Computed values

LDA gives a slab model of the (110) surface of Au₅Ag (thickness ≈ 8 Å, indexed as {210} in the underlying cubic cell, Pt substituted for the outermost Au) a computed band gap of 0.00 eV.
HSE06 predicts that the (110) surface of half-Heusler TiPtGe (F-43m) (6.3 Å film) has a work function φ of 4.32 eV.
PBE predicts that YInSi₂O₇ (C2, monoclinic) has a direction-averaged hole mass mh (harmonic mean) of 2.598 m₀ and an energy of mixing ΔE_mix (reference states: In₂Si₂O₇ and Y₂Si₂O₇, both in space group C2/m) of 5.279 meV atom⁻¹.
PBE predicts that the RuNiSi₂(110) surface (P4/mmm, tetragonal) (8.2-Å-thick slab) (remark: doubtful: it includes the strain energy of another functional's geometry) has an E_surf of 0.92 J/m^2.
PBEsol predicts that the TiNbO₄(010) surface (Pnc2, orthorhombic) (9.3-Å-thick slab) has a largest single-site spin moment (m_max) of 0.001 μ_B.
HSE06@PBE predicts that the (11-20) surface of Cd2SSe (R3m) (4.2 Å film) has an ionization potential of 6.41 eV.
PET-MAD-S 1.6 (machine-learned potential) gives a neutral Se vacancy (site 1 of 2) in Zn3S2Se (P3m1) (36-atom cell, from the pure elements) an E_f of 3.75 eV.
PBEsol gives the Zr₂CSi(010) surface (Pmc2₁, orthorhombic) (10.1-Å-thick slab) a computed band gap of 0.00 eV.
MACE-MPA-0 (machine-learned potential) gives Rb₂Pb₂Cl₃IBr₂ (Pmm2, orthorhombic) an average volume per atom of 41.9 Å3/atom.
PBEsol gives the (100) surface of Li2PbGeS4 (I-42m) (9.7 Å film) an E_surf of 0.43 J/m^2.
PET-OMAD-S+D3(BJ) (machine-learned potential) gives the (10-10) surface of wurtzite ZnS (P63mc) (9.8 Å film) an E_surf of 0.74 J/m^2.
LDA predicts that the B2 BeNi(110) surface (11.0-Å-thick slab) has a work function φ of 5.44 eV.
PBE gives the FeNiB₂(010) surface (Amm2, orthorhombic) (4.4-Å-thick slab) a mean distance to the closest neighbouring atom of 1.932 Å, a slab thickness between the outermost nuclei of 2.926 Å and a shortest interatomic contact of 1.742 Å.
PBE predicts that neutral interstitial fluorine (Fᵢ) in alpha-tin (32-atom cell, chemical potentials of the pure elements) (remark: doubtful) has an E_f of -2.52 eV.
PBEsol predicts that the WMoSi₄(110) surface (C2/m, monoclinic) (11.8-Å-thick slab) has an E_surf of 2.47 J/m^2.
LDA predicts that the TiReFeCo(110) surface (P4mm, tetragonal) (6.2-Å-thick slab) has a computed band gap of 0.00 eV.
r2SCAN predicts that the (001) surface of Cu (Fm-3m) (10.7 Å film) has a work function φ of 4.50 eV. In experiments on it, the work function is 4.59 eV (fcc, single crystal, (001) face).
LDA gives a sheet of In2SeS (R3m) (1 layer) a computed Eg (direct) of 1.638 eV.
PBE+D3(BJ) gives neutral interstitial lithium (Liᵢ) in β-silicon nitride (28-atom host supercell, Si-rich regime) (remark: doubtful: it includes the strain energy of another functional's geometry) an E_f of 1.77 eV.
AM05 gives a substitutional oxygen impurity at the nitrogen site (O_N) (next to 4 Ti and 2 Zr) in ZrTiN₂ (P4/mmm, tetragonal) (25% O doping) a DOS within ~0.4 eV of EF of 0.520 states/eV per atom.
PBEsol predicts that the (10-10) surface of CoNi (R-3m) (4.2 Å film) has a magnetization M of 1.25 μB per atom.
PBE gives the MgHfN₂(110) surface (I-42d, tetragonal) (8.6-Å-thick slab) a mean distance to the closest neighbouring atom of 2.030 Å, a slab thickness between the outermost nuclei of 6.954 Å and a shortest interatomic contact of 1.933 Å.
LDA gives the SnGe(0001) surface (R-3m, rhombohedral) (7.2 Å slab, dangling bonds saturated with H) an electron affinity (EA) of 4.17 eV.
r2SCAN gives a slab model of the (101) surface of CaCo₂As₂ (around 11 Å in thickness, indices relative to the ordered structure's axes) (remark: doubtful) a work function φ of 4.51 eV.